{"formula": "monoclinic ordered Ta0.5Nb0.5OI3", "sg": "Cm, #8", "xc": "r²SCAN+D3(BJ)", "average distance from Nb to its 2 nearest neighbors [Å]": 1.935, "average distance from Ta to its 2 nearest neighbors [Å]": 1.935}